Calculated properties

Within DFT-LDA, Ga4AlPN3Sb (space group Cm) (remark: doubtful: it includes the strain energy of another functional's geometry) is found to have a ΔEf of -0.4 eV per atom.

Within HSE, Sr₂AuAs (space group R3̄m) (remark: doubtful: it includes the strain energy of another functional's geometry) is found to have a ΔEf of -1.0 eV per atom.

Within PET-MAD-S 1.6 (machine-learned potential), InGaAl₂Sb₄ (space group P4̄m2) is found to have an elastic stiffness c44 of 32.42 GPa, a ν (Hill average) of 0.280, a calculated Vickers hardness (empirical relation) of 3.737 GPa, an isotropic aggregate VP of 4.062 km/s, a speed of sound (shear waves, polycrystal) of 2.245 km/s and a Debye temperature from elastic constants of 237.9 K.

ScB₄N₅ (space group I4̄m2) was studied in SG4, where its atomic volume equals 7 A^3/atom.

BaScPd₂Ga₂ (space group P3̄m1) was studied in PET-MAD-S 1.6 (machine-learned potential), where its arithmetic mean of the Voigt and Reuss shear moduli equals 24.26 GPa, its VRH Young's modulus equals 64.61 GPa, its elastic stiffness c11 equals 122.8 GPa, its elastic stiffness c12 equals 61.31 GPa, its elastic stiffness c13 equals 38.71 GPa and its elastic stiffness c33 equals 77.50 GPa.

CsKLi₂O₂ (space group Cm) was studied in N12 (remark: doubtful), where its harmonic mean of the directional hole effective masses equals 3.423 m_e.

Within r²SCAN, Sc2GaS (space group C2/m) is found to have a density of states within about 0.4 eV of the Fermi energy of 0.379 states/eV per atom and a highest Γ-point phonon frequency of the simulation cell of 331.2 1/cm.

CrAlSe₃ (space group Cmc2₁) was studied in HLE17, where its max. atomic spin moment ms equals 3.538 Bohr magnetons.

Within PET-OMAD-S (machine-learned potential), Nb₂WMo₃ (space group Cmm2) is found to have a ΔEf of 0.0 eV per atom.

Zr₂Ti₂BiSb (space group I4mm) was studied in PET-OMAD-S (machine-learned potential), where its ΔEf equals -0.5 eV per atom.

Within HSE, BaRu₂SiP (space group I4mm) is found to have a density of states within about 0.2 eV of the Fermi energy of 0.340 states/eV per atom.

NbNi₂Si₃ (space group P4̄m2) (constrained to the VNi₂Si₃ lattice) was studied in GGA-PBEsol (remark: without LO-TO splitting), where its top zone-centre optical mode equals 420 1/cm.